DFT results

Calculations on CaGe2Sn3O6 (Cm) with MACE-MPA-0 (machine-learned potential) (remark: doubtful: the cell and its end members may not have kept one structure) yield an energy of mixing from CaSnO2 and GeSnO2 in the P4mm structure of -38.48 meV/atom.